With r2SCAN, we obtain for the (111) face of half-Heusler MgPtSn an activation barrier Ea for dissociative adsorption of H2O(g) calculated with the r2SCAN functional of 0.00 eV, an Ea(H2O* dissociation, r2SCAN) of 0.48 eV, a r2SCAN TS energy for H2O dissociation relative to the gas-phase molecule and clean surface of -0.32 eV, a r2SCAN E_ads(H2O, molecular) of -0.80 eV and a r2SCAN energy of H2O fragments coadsorbed on neighboring sites of -1.03 eV.